Calculated properties

Calculations on Cr2MoSi [Ama2] with r²SCAN (remark: doubtful: it includes the strain energy of another functional's geometry) yield an energy relative to the composition-weighted average of Cr3Si and Mo3Si in their Pm-3n forms of 61.87 meV/atom.